Calculated properties

CrOs3 in Pmmn by MACE-MPA-0 (machine-learned potential) → minimum optical phonon frequency ω_min at the Γ point (imaginary modes negative) 109.5 cm-1
CoLaSi2 in Cmcm by r2SCAN → crystal density 5.897 g/cm3, mean nearest-neighbour distance 2.501 angstrom, cell length a 4.233 angstrom, unit-cell parameter b 16.55 angstrom, cell parameter along the c axis 4.083 angstrom, average distance from the Co site to its 5 nearest neighbors 2.351 angstrom
CuGe2As3 in Cc, at 0.5 GPa by PBEsol → volume per atom 21.8 A^3/atom
MgAg2F8 in I422 by PET-MAD-S 1.6 (machine-learned potential) → volume per atom 12.9 A^3/atom
MgPb2NSb in P4/mmm by PET-OMat-S (machine-learned potential) → volume per atom 23.5 A^3/atom
CeLi3Sb2 in P-3m1, under +2.4% shear between [11-20] and [1-100] by B1WC → largest on-site spin moment 0.986 Bohr magnetons
Mo3Nb5 in P4/mmm, at 20 GPa by LDA (remark: doubtful: the k-mesh, or the interpolation on it, may be too coarse) → near-Fermi-level density of states (DOS, window half-width ≈ 0.2 eV) 0.657 states/eV per atom
Ni2PdPtSiGe3 in Pm by optB88-vdW → near-Fermi-level density of states (DOS, window half-width ≈ 0.2 eV) 0.348 states/eV per atom
Ga2YSb in P4/mmm by SevenNet-l3i5 (machine-learned potential) → elastic stiffness coefficient c44 13.75 GPa, Poisson's ratio (Voigt–Reuss–Hill average) 0.401, polycrystalline longitudinal sound velocity 3.360 km/s, polycrystalline transverse sound velocity 1.368 km/s, Debye temperature ΘD from the average sound velocity 162.7 K
AgLa2LiO2Se2 in P-4m2 by PBEsol → volume per atom 18.8 A^3/atom
Ga4Ru5Mn in P4/mmm, with the lattice vectors of MnCo5Ga4 by r2SCAN → net magnetic moment μ 0.20 μB/atom
AgCoY2O6 in R-3, with the lattice vectors of Y2CoCuO6 by BEEF-vdW (remark: doubtful) → calculated band gap 0.23 eV
GaInAu4Ag2Mg4 in P2/m by r2SCAN → ΔEf -0.39 eV/atom
Cu4AgCo3 in P2/m by PBEsol → cell length a 5.213 angstrom, unit-cell parameter b 2.541 angstrom, cell parameter along the c axis 7.077 angstrom, crystal density 9.548 g/cm3, mean nearest-neighbour distance 2.479 angstrom, conventional unit cell angle β 91.27 °
AlRh2W in P4/mmm by PET-OMat-S (machine-learned potential) → elastic stiffness coefficient c44 164.3 GPa, Poisson's ratio (Voigt–Reuss–Hill average) 0.260, polycrystalline longitudinal sound velocity 5.880 km/s, polycrystalline transverse sound velocity 3.348 km/s, Debye temperature ΘD from the average sound velocity 457.6 K
Ti2VS2Se4 in P3m1 by r2SCAN → net magnetic moment μ 0.12 μB/atom